Computed values

crystal; space group; system; functional; remark; result
Ni2Co; I41/amd; -; PET-OMat-S (machine-learned potential); -; E_form 0.0 eV per atom
Al6C3N2; R-3m; Cr-on-Al substitution (next to 3 C), 1 in 18; r²SCAN; doubtful: the moment doesn't fit the electron count, so bands are partly filled on this k-mesh; "net μ_spin per cell 2.041 μ_B; maximum local spin moment 1.892 μ_B"
ordered Cd0.5Zn0.5I2; P-4m2; neutral I vacancy defect (next to 2 Zn), 24-atom cell, from the pure elements; r2SCAN+D3(BJ); -; formation energy 3.4 eV
Y2CuGa; P4/mmm; -; HSE06; -; "DOS within ~0.2 eV of EF 0.556 states/eV per atom; mean Fermi speed 4.459 10⁵ m/s"
NiVZr; Amm2; neutral Ni vacancy defect (next to 2 Ni, 4 V and 6 Zr), 36-atom cell, from the pure elements; r²SCAN; -; formation energy 3.0 eV
Sc3Cu; Immm; (010) surface, 7.1 Å film; LDA; -; DOS within ~0.2 eV of EF 1.949 states/eV per atom
2H-CuScO2; -; Nb-on-Cu substitution, 1 in 8; r²SCAN; -; ΔE_sub 1.6 eV
Ca3Mg2In3; Immm; (100) surface, 11.7 Å film; r²SCAN; -; WF 3.5 eV
SrHN; I4mm; -; PBEsol; -; E_form -0.7 eV per atom
Co2NiCu2; I4mm; -; PBEsol+DMFT; -; "largest paramagnetic-state d-shell local moment at long times 1.151 μ_B; max. d-shell μ_inst 1.674 μ_B; quasi-particle mass in units of the bare band mass 2.890"
AlCu5; P-62m; (10-10) surface plane, 15.3 Å film; EAM (force field); -; surface formation energy 1.5 J/m^2
Ga2CoZr; Cmcm; neutral Ga on the Co site, 32-atom cell; r²SCAN; -; "mean outward NN displacement Δr around the defect 0.115 Å; maximum host-atom displacement 0.168 Å"
CaAg2In; Fm-3m; -; r2SCAN-L; -; "DOS within ~0.2 eV of EF 0.436 states/eV per atom; mean Fermi speed 8.011 10⁵ m/s"
Pd4RhCa5; P4/mmm; (101) surface plane, 10.3 Å film; r²SCAN; -; DOS within ~0.2 eV of EF 0.405 states/eV per atom
ordered Ga0.5Al2.5N2P; Cm; neutral Al on the P site (site 2 of 2), 24-atom cell; LDA; -; maximum local spin moment 0.000 μ_B
AgPdSrAs2; P4/nmm; (100) surface plane, 4.4 Å film; r²SCAN; -; surface formation energy 0.8 J/m^2
ordered GaTe0.125Se0.625S0.25; P3m1; neutral Se vacancy defect (site 1 of 5), 48-atom cell, from the pure elements; r2SCAN+rVV10+SOC; doubtful: it includes the strain energy of another functional's geometry; formation energy 3.1 eV
In2CuNi2; P-3m1; -; r²SCAN; -; calculated energy gap 0.0 eV
CaSeO4; I41/a; neutral Se vacancy defect, 24-atom cell; r²SCAN; -; "net μ_spin per cell 2 μ_B; maximum local spin moment 0.494 μ_B"
Pd2Bi; P-62m; Ni substituting for Pd (13-fold site), 1 in 18; PBEsol; -; ΔE_sub 1.0 eV
ordered Ag3Ta0.5Nb0.5S4; P-4m2; neutral Ag vacancy defect (site 3 of 3), 32-atom cell, from the pure elements; PET-MAD-S 1.6 (machine-learned potential); -; formation energy 0.9 eV
W2S3; P21/m; -; r²SCAN; -; average volume per atom 17 Å³ per atom
ZnTi2N; Cmcm; -; LDA; -; DOS within ~0.2 eV of EF 0.587 states/eV per atom
InSc2YN4; Imma; (110) surface plane, 4.6 Å film; r²SCAN; -; ionization energy 3.7 eV